HSE06 predicts that Nb2Ru (#164) has an average DOS within approximately ±0.2 eV of the Fermi level of 0.317 states/eV per atom.